First-principles data

crystal	space group	case	theory	remark	result
C7H3F2N	P2_1/m, No. 11	at 1 GPa	rVV10	doubtful	hole mass (harmonic mean over directions) 2.699 m_e
Ba2Cd2Sb2O	I4/mmm	-	revTPSS	-	density of states within about 0.2 eV of the Fermi level 0.203 states/eV per atom
CrV3C2N2	P-6m2, No. 187	-	MACE-MPA-0 (machine-learned potential)	-	formation energy -0.45 eV per atom
Ba2FeO5	I4mm, No. 107	spins parallel	DFT-r2SCAN	doubtful: the cells may be in different spin or electronic states, so their differences needn't come from the stated change	density of states within about 0.4 eV of the Fermi level 0.545 states/eV per atom; spin polarisation near the Fermi level 47.01 %; largest spin moment on one atom 2.003 μB
IrNi2Si4	R-3m	-	DFT-PBEsol	without LO-TO splitting	highest zone-center phonon frequency 386 cm⁻¹
HfTiNbSn	P4mm, No. 99	+1.6% biaxial strain in the (001) plane	DFT-PBEsol	-	computed band gap 0.00 eV
NiTlS	C2/m, No. 12	-	DFT-HSE06	doubtful: it relaxed to a cell whose proportions differ from the given one's by over 8%	volume 22.1 Å³ per atom
GeSe3	P2_1/m, No. 11	+1.6% biaxial strain in the (001) plane	r²SCAN+rVV10	doubtful: the gap is so narrow that the bands may be crossed or inverted	computed smallest direct gap 0.392 eV
Co3PdNi4	Cm, No. 8	-	optPBE-vdW	doubtful: it includes the strain energy of another functional's geometry	formation energy 0.07 eV per atom
Fe3Pt2Pd3	P-4m2	+4.5% biaxial strain in the (001) plane	DFT-PBEsol	-	lattice constant a 3.963 Å; lattice constant c 7.176 Å; density 12.92 g/cm³; mean distance to the nearest neighbour 2.657 Å; shortest distance from Pd to its first shell of neighbours 2.641 Å; longest distance from Pd to its first shell of neighbours 2.802 Å
Ba5AgZn4	P4/mmm	-	DFT (LDA)	-	density of states within about 0.2 eV of the Fermi level 0.852 states/eV per atom
KCNS	Pbcm, No. 57	-	DFT-r2SCAN	doubtful	hole mass (harmonic mean over directions) 1.481 m_e